Simulation summary

When hexagonal ordered CuSe0.5Te0.5 [P-6m2, No. 187] is calculated with DFT-LDA, the density of states within about 0.2 eV of the Fermi level is 0.580 states/eV per atom and the mean Fermi velocity is 6.140 10⁵ m/s.

We ran PBE+D3(BJ) on hexagonal ZnSe (zinc selenide) [P63/mmc, No. 194] (remark: doubtful) and found that its density of states within about 0.2 eV of the Fermi level is 0.089 states/eV per atom.